DFT results

Au2BrI [R3]; optB86b-vdW; formation energy: 0.06 eV/atom
Hg2Rb [P6_3/mmc], no spin; r2SCAN meta-GGA; formation energy: -0.25 eV/atom